When Be-substituted wurtzite MgO (8 Be replacing Mg, 16 formula units) (lowest-energy configuration found, zero stress) is calculated with r²SCAN+rVV10 (remark: not checked against measurements; the rock-salt cell is probably only metastable; the rock-salt cell is far from its ideal form; the wurtzite cell's phonons weren't tested), the E − ERS is -143.6 meV per formula unit.